{"formula": "Cd₄SnTe₅", "sg": "I4/mmm, tetragonal", "xc": "AM05", "remark": "doubtful: it includes the strain energy of another functional's geometry", "formation energy [eV per atom]": -0.25}
{"formula": "IrCu₅", "sg": "P4/mmm, tetragonal", "xc": "r2SCAN+SOC", "formation energy [eV per atom]": 0.07}